First-principles data

- ordered Ba₀.₅Sr₀.₅O [Pmma]: PET-OMAD-S (machine-learned potential) energy of mixing ΔE_mix (reference states: BaO and SrO, both in space group P63/mmc) 44.92 meV/atom